| Crystal | Space group | Case | Method | Remark | Result |
|---|---|---|---|---|---|
| A-La₂O₃ | - | nitrogen at the oxygen position complexed with a lanthanum monovacancy, charge +1, at a 4-fold site of O, C1 symmetry, local vibrational mode: the 2nd highest of 3, an asymmetric O-N-O stretch | HSE06 at r2SCAN's lattice | its lab check passed, but had no case like this | harmonic frequency 928 cm⁻¹ |
| AlN | - | germanium at the aluminum position complexed with a nitrogen self-interstitial, charge +1, Cs symmetry, local vibrational mode: the only one, mainly a stretch of N-N | r²SCAN | - | harmonic frequency 1279 cm⁻¹; ν̃_harm (¹⁴N → ¹⁵N at the defect's N) 1258 cm⁻¹; ω_harm (¹⁴N → ¹⁵N at an N 1.35 Å from the defect N) 1257 cm⁻¹ |
| H-covered In0.5Ga0.5P(001)-2×2 | - | band of the P-P stretch of PH2 bonded to P (one mode per cell) at the reacting site after the step PH3(g) + H* → PH2* + H2(g) (at a surface P atom; with one H on each dimer), 1.3 nm² cell | rev-vdW-DF2 | the product may have lower forms | harmonic vibrational frequency 446 cm⁻¹ |
| alpha-quartz GeO2 | P3121 | N on O's site next to N on O's site, charge +1, C1 symmetry, local vibrational mode: the 2nd highest of 5, in a phonon gap | HSE06 at r2SCAN's lattice | its lab check passed, but had no case like this | harmonic frequency 828 cm⁻¹ |
| 3C-SiC | - | carbon-on-silicon antisite complexed with a carbon-on-silicon antisite, 3C polytype, charge +1, Cs symmetry, local vibrational mode: the highest of 5 | PBEsol at r2SCAN's lattice | may lie within the host's longitudinal optical band | harmonic frequency 994 cm⁻¹ |
| β-Si3N4(0001) with 6.0 NH2 and 6.0 NH per nm² | - | band of the antisymmetric Mo-Cl stretch of Cl bonded to Mo (one mode per cell) at the reacting site after the step N-MoCl4* + NH3 → N-MoCl3(NH2)* + HCl (earlier: MoCl5 binds at N-H and loses Cl as HCl; one surface proton had also moved), 1.5 nm² cell | rev-vdW-DF2 | such values missed their lab check in r2SCAN+rVV10; the product may have lower forms; less sure, as it couples to atoms that were held | harmonic vibrational frequency 318 cm⁻¹ |
| CuAu-I ordered InGaAs₂ | - | indium monovacancy complexed with hydrogen at an interstitial site, In and Ga in alternate (001) planes (the real alloy is mostly random), charge -1, Cs symmetry, local vibrational mode: the 2nd highest of 3, a bend or wag of H across its bond to As | PBEsol at r2SCAN's lattice | - | harmonic vibrational frequency (64-site supercell, single k-point) 599 cm⁻¹ |
| GaN | - | manganese at the gallium position complexed with sulfur at the nitrogen position, charge 0, Cs symmetry, local vibrational mode: the 2nd highest of 3, in a phonon gap | HSE06 at r2SCAN's lattice | its lab check passed, but had no case like this | harmonic frequency 409 cm⁻¹ |
| OH-terminated α-cristobalite SiO₂(101) with 4.9 single Si-OH groups per nm² | - | band of the O-H stretch of weakly hydrogen-bonded OH bonded to Si (the lower in wavenumber of 2 such; one mode per cell) at the reacting site before the step O-HfCl3* + O → O-HfOCl2* + Cl (earlier: HfCl4 binds at O-H and loses Cl as HCl), 1.6 nm² surface cell | r2SCAN+rVV10 | such values missed their lab check in r2SCAN+rVV10 | harmonic vibrational frequency 3706 cm⁻¹; harmonic frequency of the deuterated isotopologue (D replacing H) 2699 cm⁻¹ |
| bare Al(111) surface | - | band of the symmetric N-C stretch of CH3 bonded to N (one mode per cell) at the reacting site before the step SiMe3* → SiMe2* + Me* (earlier: SiMe3(NMe2) dissociates at its bond to NMe2), 1.1 nm² surface cell | PBEsol | such values missed their lab check in r2SCAN+rVV10 | harmonic vibrational frequency 901 cm⁻¹ |
| H-passivated Si(100)-2×1 surface made up of H–Si–Si–H dimers | - | band of the umbrella of CH3 bonded to N (2 modes per cell) at the reacting site after the step Si-H* + Mo(NtBu)2(NMe2)2 → Si-Mo(NtBu)2(NMe2)* + HNMe2, 1.2 nm² surface cell | r2SCAN+rVV10 | the product may have lower forms | intensity-weighted average harmonic wavenumber 1422 cm⁻¹; harmonic frequency of the deuterated isotopologue (D replacing H) 1061 cm⁻¹ |
| InP | - | oxygen at the phosphorus position complexed with silicon at the indium position, charge 0, Cs symmetry, local vibrational mode: the 4th highest of 8 | r²SCAN | may lie within the host's longitudinal optical band | harmonic frequency 358 cm⁻¹; harmonic LVM frequency with the defect's ¹⁶O replaced by ¹⁸O 356 cm⁻¹; harmonic vibrational frequency with silicon-30 substituted for the defect's silicon-28 atom 355 cm⁻¹ |
| ferroelectric orthorhombic HfO₂ | - | carbon at the oxygen position complexed with scandium at the hafnium position, charge +3, at a 3-fold site of O, C1 symmetry, local vibrational mode: the 2nd highest of 3, an asymmetric O-C-O stretch | HSE06 at r2SCAN's lattice | its lab check passed, but had no case like this | harmonic frequency 1245 cm⁻¹ |
| cuprite (Cu₂O) | - | chlorine at the oxygen position complexed with hydrogen at an interstitial site, charge 0, C1 symmetry, local vibrational mode: the 2nd highest of 3 | r²SCAN | the structure may be metastable in r2SCAN; may depend on the cell's size and k-points | harmonic frequency 1378 cm⁻¹; harmonic vibrational frequency of the deuterated defect (H → D) 982 cm⁻¹ |
| bare InAs(110) surface with no adsorbates | - | band of the symmetric C-H stretch of CH3 bonded to Si (3 modes per cell) at the reacting site after the step SiMe3(NMe2) → SiMe3* + NMe2*, 1.6 nm² surface cell | rev-vdW-DF2 | the product may have lower forms | intensity-weighted average harmonic wavenumber 2908 cm⁻¹ |
| ZnO | - | silver at the zinc position complexed with lithium at an interstitial site, charge 0, Cs symmetry, local vibrational mode: the 4th highest of 6, in a phonon gap | r²SCAN | its lab check passed, but had no case like this | harmonic frequency 355 cm⁻¹; harmonic LVM frequency (one oxygen close to the defect as ¹⁸O instead of ¹⁶O) 351 cm⁻¹ |